When orthorhombic molybdenum diphosphide (010)/orthorhombic AlInN2(100) [wurtzite (11-20)] is calculated with r2SCAN+rVV10, the shortest film–substrate distance is 1.61 Å and the potential step due to the interface dipole is 1.09 eV.